{"formula": "molybdenum silicide (MoSi2)", "sg": "Pnma", "xc": "DFT-HSE06", "density of states within about 0.4 eV of the Fermi level [states/eV per atom]": 0.054}
{"formula": "NbTi2Si3C6", "sg": "P3m1", "case": "In at the Ti position (InTi) (site 1 of 2), 1 in 6", "xc": "DFT-PBEsol", "density of states within about 0.4 eV of the Fermi level [states/eV per atom]": 0.199}
{"formula": "Ta-W-Mo compound TaW5Mo6", "sg": "Immm", "case": "neutral W on the Mo site (WMo) (next to 2 Ta and 6 W), 24-atom cell", "xc": "rev-vdW-DF2", "density of states within about 0.4 eV of the Fermi level [states/eV per atom]": 0.486}
{"formula": "Sc-Au-Zn-In compound ScAuZnIn", "sg": "F-43m", "case": "Hg at the Zn position (HgZn), 1 in 8", "xc": "DFT-r2SCAN", "density of states within about 0.4 eV of the Fermi level [states/eV per atom]": 0.330}
{"formula": "La5Tl3", "sg": "I4/mcm", "xc": "DFT-PBEsol", "density of states within about 0.4 eV of the Fermi level [states/eV per atom]": 1.181}
{"formula": "YScCSe", "sg": "P-3m1", "case": "As substituting for C (next to 6 Sc), 1 in 8", "xc": "DFT-PBEsol", "density of states within about 0.4 eV of the Fermi level [states/eV per atom]": 0.178}
{"formula": "barium calcium copper oxide (BaCaCuO3)", "sg": "P-1", "case": "K at the Ba position (KBa), 1 in 6", "xc": "DFT-PBEsol", "density of states within about 0.4 eV of the Fermi level [states/eV per atom]": 0.105}
{"formula": "Zr-Co-Ga compound Zr5Co2Ga", "sg": "I4/mcm", "xc": "optB88-vdW", "density of states within about 0.4 eV of the Fermi level [states/eV per atom]": 1.190}
{"formula": "LiO2", "sg": "Pa-3", "xc": "DFT-r2SCAN", "density of states within about 0.4 eV of the Fermi level [states/eV per atom]": 1.211}
{"formula": "Y6BiSe5", "sg": "C2/m", "xc": "r2SCAN-L", "density of states within about 0.4 eV of the Fermi level [states/eV per atom]": 0.476}
{"formula": "titanium antimonide (Ti3Sb)", "sg": "I4/mmm", "case": "Pb at the Sb position (PbSb), 1 in 9", "xc": "DFT-PBEsol", "density of states within about 0.4 eV of the Fermi level [states/eV per atom]": 1.284, "spin polarisation near the Fermi level [%]": 1.93, "net spin moment of the cell [μB]": 3.689, "largest spin moment on one atom [μB]": 0.317}
{"formula": "barium magnesium oxide (Ba3MgO)", "sg": "Pm-3m", "case": "neutral O vacancy (VO), 40-atom cell", "xc": "DFT-HSE06", "density of states within about 0.4 eV of the Fermi level [states/eV per atom]": 0.842}